First-principles data

Formula, Case, Method, Remark, Adsorption energy (negative if bound) [eV]
"GaMe3 adsorbed on Ru(0001), with a full layer of H in fcc hollows", associative (non-dissociative) adsorption at 0.99 nm⁻², r2SCAN+rVV10, not checked against measurements, -0.60